Simulation summary

r2SCAN run on the Σ53 (720)[001] symmetric tilt grain boundary in diamond-cubic Si finished: distance of closest approach between Si atoms = 2.29 Å